First-principles data

1. 1T-vanadium diselenide (space group P-3m1): r2SCAN+rVV10 (remark: the magnetic order is undecided) net magnetic moment μ 0.4 μ_B/atom
2. Cu4Mo5O17 (space group P-1): Boltzmann equation in r2SCAN+U relative contribution of phonon coherences to the lattice thermal conductivity at 300 K (BTE, r2SCAN+U) 41.00 %, mean fractional phonon linewidth ⟨Γ/ω⟩ at T = 300 K from r²SCAN+U 5.5 %
3. Ta2Se9 (space group P-1): r2SCAN+rVV10 κ_L along the highest-κ direction at 300 K (r2SCAN, BTE) 3.60 W/(m K)
4. CaBi2O6 (space group P-31m): Boltzmann equation in r2SCAN wave-like tunneling fraction of the lattice thermal conductivity at 300 K from the Boltzmann transport equation with r2SCAN 3.04 %, ratio of maximum to minimum directional lattice thermal conductivity at 300 K from the Boltzmann transport equation with the r2SCAN functional 2.21, lattice contribution to the thermal conductivity along the least conducting axis at 300 K, calculated by solving the BTE with the r²SCAN functional 3.73 W/(m K), ⟨Γ/ω⟩ (phonon BTE, r2SCAN, 300 K) 1.51 %, r2SCAN direction-averaged lattice thermal conductivity κ_L at 300 K 6.72 W/(m K)
5. Ag2Cu2TiS4 (space group I-42m), carriers: both: PBEsol, with the gap widened to HSE06's high-frequency dielectric constant with the band gap corrected to the HSE06 value 7.4, total (electronic + ionic) dielectric constant with the gap shifted to that of HSE06 13.7
6. Sc5Rh2In4 (space group Pbam): r2SCAN, for the best-conducting or the mean polarisation (remark: above a zero of ε1 at 2.07 eV that is too damped to count) energy of the lowest-lying plasmon mode for the most conducting or the mean polarization 12.54 eV
7. Li2Cd2O3 (space group R-3m): DFT-HSE06 calculated minimum direct energy gap 2.46 eV
8. MgFeCrO4 (space group P4_122): Meep, on r2SCAN+U with the gap of HSE06 wire-grid polarizer extinction ratio at 365 nm 1.3 dB, transmission of the wire grid at 365 nm 94 %
9. Sr3P4 (space group Fdd2): DFT-r2SCAN κ_L along the highest-κ direction at 300 K (r2SCAN, BTE) 2.58 W/(m K)
10. tantalum borate (TaBO4) (space group I4_1/amd): DFT-HSE06 calculated minimum direct energy gap 5.29 eV
11. Mg2ZnBN3 (space group P6_3/mmc): r2SCAN's bands fitted to HSE06's (with spin-orbit coupling) E_CBM − E_VBM of the bands used (HSE06+SOC) 2.07 eV
12. Sc4Mg3Co (space group P4/mmm): DFT-r2SCAN imaginary part of the interband dielectric function averaged over 800–2500 nm 32.3, ⟨σ_abs⟩/V over the 700–1350 nm band for a small sphere in H₂O 6.7 μm² per μm³, ⟨σ_abs⟩/V over the 400–700 nm band for a small sphere in H₂O 21.8 μm² per μm³